{"compound": "hafnium silicide (Hf3Si)", "space_group": "I4/mmm", "system": "(1 0 0) surface plane, thickness t = 6.2 Å", "method": "r2SCAN", "work function [eV]": 4.0}
{"compound": "tantalum nickel silicide (TaNiSi)", "space_group": "P-62m", "system": "(10-10) surface plane, thickness t = 10.6 Å", "method": "HSE06", "work function [eV]": 3.8}
{"compound": "LiNbIrAl", "space_group": "F-43m", "system": "(110) surface, 10.8 Å film", "method": "r2SCAN", "work function [eV]": 3.6}
{"compound": "BiSbSeTe2", "system": "neutral antimony vacancy (site 3 of 3) in a sheet, periodic cell with 30 atoms", "method": "PBEsol", "remark": "doubtful: the cell, or its vacuum, may be too small for this result", "work function [eV]": 5.2}
{"compound": "(1 0 0) ZrSbSe surface", "space_group": "Immm", "system": "thickness t = 3.8 Å", "method": "r2SCAN", "work function [eV]": 3.9}
{"compound": "vanadium molybdenum oxide (V2MoO6)", "space_group": "P42/mnm", "system": "(1 0 0) surface plane, thickness t = 7.0 Å", "method": "PBEsol", "remark": "doubtful", "work function [eV]": 5.7}
{"compound": "Hf-Pt compound Hf2Pt3", "space_group": "I4/mmm", "system": "(0 0 1) surface plane, thickness t = 7.3 Å", "method": "HSE06", "remark": "doubtful", "work function [eV]": 5.1}
{"compound": "palladium nickel antimonide (Pd2NiSb6)", "space_group": "P-31m", "system": "(10-10) surface plane, thickness t = 22.9 Å", "method": "PBEsol", "work function [eV]": 4.6}